Computed values

| compound | space group | case | method | remark | result |
|---|---|---|---|---|---|
| tungsten | #229 | ordered substitutional alloy with La occupying 1/16 of the W sites, neutral W15La cell of symmetry Pm-3m, in tension along [100], other stresses relaxed | DFT (r2SCAN) | - | volumetric strain at a tensile strain of 15% 5.6 % |
| the transition state of the gas-phase silylation Cu(dmap)2 + Si2H6 → Cu(SiH3)(dmap) + SiH3OCH(CH2N(CH3)2)(CH3) | - | doublet path; dmap: 1-dimethylamino-2-propoxide | ωB97X-D3(BJ) | - | magnitude of the imaginary wavenumber 94 cm^-1; Cu–Si distance for the extra bond between the two reactants 2.62 Å; Mayer bond order of the additional Cu–Si bond between the two reactants 0.26; overall charge on the first reactant's atoms by Hirshfeld (stockholder) partitioning 0.30 e; net unpaired spin population on the atoms from the first reactant 0.89 |
| hydroxylated alpha-Al₂O₃ (0001) surface with 15.3 bridging OH groups per square nanometre | - | reaction O-H* + O-SiH(NMe2)2* → (O)2SiH(NMe2)* + HNMe2 (later ligand exchange; following O-H* + SiH(NMe2)3 → O-SiH(NMe2)2* + HNMe2; the grafted Si is bonded to one O of the surface), 1.37 nm² cell | r²SCAN+rVV10 | not checked against measurements | reaction energy to separated products at the most favorable site found 0.18 eV |
| clean InP(110) surface | - | F atom (bonded to C; one of 6 alike) of intact adsorbed hexafluoroacetylacetone (enol), coverage 0.68 per nm² | HSE06 ΔSCF on r²SCAN+rVV10 geometries | not checked against measurements | ΔE_B(F 1s) vs. F bonded to C in gas-phase Hhfac, mean of 6 alike atoms -1.93 eV |
| wurtzite aluminum nitride | - | nearest-neighbor Ga_Al–V_N pair, charge +2, spin 1/2, about Cs symmetry, nucleus: N with 3 Al at 1.88 to 1.91 Å and 1 Ga at 1.90 Å, 1.9 Å from the atom with the most spin | r²SCAN on HSE06 geometries | in a test radical the isotropic part was over 25% off the all-electron value | ¹⁴N isotropic hyperfine coupling constant 6.79 MHz; axial part b of the ¹⁴N hyperfine interaction (A∥ = a_iso + 2b) 2.75 MHz |
| reaction Co(iPr-amd)2* → Co(CH3CH(CH2)NC(CH3)NCH(CH3)CH3)(iPr-amd)* + H* on Co/Si-terminated CoSi(100) precovered with 5.1 Cl per nm² | - | 1.56 nm² cell, iPr-amd: N,N'-diisopropylacetamidinate | rev-vdW-DF2 | this method missed its lab check on clean surfaces' barriers; the surface itself rearranges; the layer rearranges into a higher form than its reference, and a lower one may exist | E_a,app (from the gas-phase reactant) -0.38 eV |
| In-Ga-Zn oxide (amorphous, 3:2:1 metal atomic ratio) | - | O atom (bonded to 2 In and 1 Zn at 1.96 to 2.12 Å), defect-free, quenched sample 3 | DFT (r2SCAN) | such values missed their lab check; a learned potential made the glass | ¹⁷O QCC (C_Q) 5.20 MHz; asymmetry η_Q of the quadrupole coupling tensor 0.04 |
| tetragonal STO | #140 | point defect Re_Ti, charge 0, spin 3/2, about C4h symmetry, nucleus: Re with 6 O at 1.99 Å, part of the defect and with the most spin | DD-PBE0 on HSE06 geometries | transition-metal guests' couplings missed their lab check; some of the distortion may be the host's own; the orbital term is left out, and may be large | anisotropic ¹⁸⁷Re hyperfine constant b (A∥ = a + 2b) -0.17 MHz |
| gaseous SiCl2(OH) | - | name: dichloro(hydroxo)silicon | binary-encounter-Bethe (BEB) theory on G0W0 levels//ωB97X-D3(BJ) | not checked against measurements | electron energy at the ionization cross section maximum 72 eV |
| cubic carbon | #227 | nearest-neighbor B_C–Mg_C pair, charge 0, spin 1/2, about Cs symmetry, nucleus: B with 3 C at 1.52 Å and 1 Mg at 1.88 Å, part of the defect, 3.24 Å from the atom with the most spin | DD-PBE0 on HSE06 geometries | - | isotropic ¹¹B hyperfine coupling constant -5.32 MHz; b(¹¹B) (A∥ = a + 2b) 0.55 MHz; nuclear quadrupole coupling constant of ¹¹B 4.95 MHz; spin density integrated over the atom's Voronoi cell -0.002 electrons |
| reaction H2* → 2 H* on Ni/Si-terminated NiSi(111) precovered with 1.9 (EtCp) per nm² | - | 1.54 nm² cell | rev-vdW-DF2 | - | hydrogen–hydrogen distance in the transition structure (bond being broken) 0.91 Å; magnitude of the imaginary vibrational wavenumber at the saddle point, slab kept rigid 163 cm^-1; Bader charge on the adsorbate in the transition state (net) -0.24 e; ZPE difference between transition state and initial state -0.02 eV |
| unmodified rhodium (111) | - | ordered monolayer of the phosphonic acid C18H39O3P (R-PO(OH)2 → RPO3H* + ½ H2, R = octadecyl), 3.22 molecules per nm², 1 per cell | optB88-vdW on rev-vdW-DF2 geometries | this kind of calculation missed its lab check; such changes were mostly too negative; noisy by about 0.05 eV | work function shift ΔΦ on coating -1.62 eV |
| OH-terminated amorphous Ta₂O₅ (4.7 OH nm⁻²) | - | Cl atom (in ClH2Si; bonded to Si; accepting an H bond from O) of reacted SiH2Cl2 (split into ClH2Si (on O) and Cl (on Ta)), coverage 0.79 per nm² | r²SCAN+rVV10 | one small patch, and a learned potential made the glass; the surface is metastable, as it has a lower form; other products may be lower | interatomic distance between bonded Cl and Si atoms 2.08 Å; H···acceptor distance of the hydrogen bond accepted from O 2.40 Å; height relative to the topmost heavy atom of the surface before adsorption 1.1 Å |
| a single Al adatom at a B step (with a triangular microfacet) of Ag(111) | - | - | transition-state theory on r²SCAN+rVV10 | this method missed its lab check on barriers; the adatom is metastable, as it's lower once it enters or rearranges the surface; only a scale, as the barrier is under 3 kT | terrace diffusion hop rate per path at 25 °C 5.9e+11 s⁻¹; terrace diffusion hop rate per path at 100 °C 8e+11 s⁻¹; terrace diffusion hop rate per path at 250 °C 1.1e+12 s⁻¹; terrace diffusion hop rate per path at 400 °C 1.4e+12 s⁻¹ |
| In-Ga-Zn oxide (amorphous, 2:1:3 metal atomic ratio) | - | Zn atom (bonded to 4 O; 3.82 Å from the defect) (the higher in coupling of 2 such) at interstitial H (charge +1; as a hydroxyl; nearest metals Ga at 2.4 Å, In at 2.5 Å, Zn at 2.6 Å, Zn at 2.7 Å and In at 3.2 Å) | LAK on r²SCAN geometries | such values missed their lab check; a learned potential made the glass; includes a lasting rearrangement of the glass | ⁶⁷Zn C_Q 33.2 MHz |
| fluorinated m-HfO₂(001) with 7.6 bridging F/nm² | - | surface Hf atom (bonded to 4 O and 2 F, and to F of the adsorbate; 1.1 Å below the adsorbate-free surface's top heavy atom; one of 2 alike) beside reacted hexafluorobutadiene (split into C4F5 (on Hf and O) and F (on Hf)), coverage 0.95 per nm² | HSE06 ΔSCF on r²SCAN+rVV10 geometries | its lab check passed, but had no case like this; one of several forms of this termination; the surface is metastable, as it has a lower form; other products may be lower; less sure for a transition metal in a compound | ΔBE(Hf 4f7/2) vs. the substrate peak 0.17 eV |